{"compound": "tin indium telluride SnIn2Te4", "space_group": "I-4m2", "method": "DFT (LDA)", "density of states within about 0.2 eV of the Fermi energy [states/eV per atom]": 0.509}
{"compound": "Cu-Pd-Ni-Ga compound CuPdNiGa", "space_group": "F-43m", "method": "PW91", "density of states within about 0.2 eV of the Fermi energy [states/eV per atom]": 0.542, "Fermi velocity averaged over the Fermi surface [10⁵ m/s]": 5.558}
{"compound": "Ru-Pt compound Ru4Pt", "space_group": "P-3m1", "method": "LDA (VWN)", "density of states within about 0.2 eV of the Fermi energy [states/eV per atom]": 0.984}
{"compound": "Cu-Al-Bi compound Cu6AlBi", "space_group": "Pmm2", "method": "DFT-r2SCAN", "density of states within about 0.2 eV of the Fermi energy [states/eV per atom]": 0.272}
{"compound": "HfNbS3Te", "space_group": "P3m1", "system": "at 0.5 GPa", "method": "DFT (LDA)", "density of states within about 0.2 eV of the Fermi energy [states/eV per atom]": 0.570}
{"compound": "Hf2TaNbC4", "space_group": "C2/m", "system": "+3% biaxial strain in the (001) plane", "method": "DFT-r2SCAN", "density of states within about 0.2 eV of the Fermi energy [states/eV per atom]": 0.299, "E(ε) − E(0) [meV/atom]": 39.78, "⟨σ∥⟩ (tension positive) [GPa]": 17.14}
{"compound": "SnSi2Ge3", "space_group": "P3m1", "method": "LDA (VWN)", "density of states within about 0.2 eV of the Fermi energy [states/eV per atom]": 0.058}
{"compound": "Mn-Co-Pd compound Mn2CoPd", "space_group": "P4/mmm", "method": "DFT-PBEsol", "density of states within about 0.2 eV of the Fermi energy [states/eV per atom]": 0.530, "Fermi velocity averaged over the Fermi surface [10⁵ m/s]": 3.333, "largest local spin magnetic moment μ_spin [μB]": 3.399}